formula; functional; remark; TS enthalpy at 298 K relative to separated reactants (singlet pathway, step 1 of 2) [kJ/mol]
gas-phase formation of SiHCl(CH3)2 and Si(CH3)4 from SiH(CH3)3 and SiCl(CH3)3 via ligand exchange; ωB97M-V//ωB97X-D3(BJ); not checked against measurements; 222.0